Calculated properties

r2SCAN run on TiPt7Ge2 [I4/mmm] finished: average volume of titanium atoms by Bader partitioning = 8.8 Å3, average volume of platinum atoms by Bader partitioning = 18.4 Å3, average volume of germanium atoms by Bader partitioning = 11.2 Å3
r²SCAN+rVV10 run on KLaNb6Cl18 [R3] finished: average volume of potassium atoms by Bader partitioning = 22.5 Å3, average volume of lanthanum atoms by Bader partitioning = 20.8 Å3, average volume of niobium atoms by Bader partitioning = 13.7 Å3, average volume of chlorine atoms by Bader partitioning = 27.7 Å3